Within r²SCAN, LiAg2Cd (Pmmn) is found to have a Fermi velocity (RMS average) of 11.44 10⁵ m/s, a plasma frequency ω<sub>p</sub> along a of 7.98 eV, a ħω_p,b of 6.47 eV and an ω<sub>p</sub>,c of 7.31 eV.

CdPd<sub>5</sub>P (P4/mmm) was studied in r²SCAN, where its Fermi velocity (RMS average) equals 6.43 10⁵ m/s, its plasma frequency ω<sub>p</sub> along a equals 4.42 eV, its ħω_p,b equals 4.42 eV and its ω<sub>p</sub>,c equals 4.78 eV.

B31 NiSi was studied in r²SCAN, where its Fermi velocity (RMS average) equals 7.38 10⁵ m/s, its plasma frequency ω<sub>p</sub> along a equals 5.71 eV, its ħω_p,b equals 5.50 eV and its ω<sub>p</sub>,c equals 5.01 eV.

In<sub>4</sub>RhCa (Pmma) was studied in r²SCAN, where its Fermi velocity (RMS average) equals 7.74 10⁵ m/s, its plasma frequency ω<sub>p</sub> along a equals 3.06 eV, its ħω_p,b equals 4.44 eV and its ω<sub>p</sub>,c equals 3.35 eV.